Computed values

| Formula | Case | Theory | d(In–Si) of the new bond in the product [Å] | d(Cl–Si) of the new bond in the product [Å] |
|---|---|---|---|---|
| otherwise H-terminated Si(001)-(2×1) | reaction InCl3(g) → InCl2* + Cl* (dissociative adsorption) at the two atoms of one dimer (bare Si and bare Si), 2.36 nm² supercell | r²SCAN+rVV10 | 2.55 | 2.12 |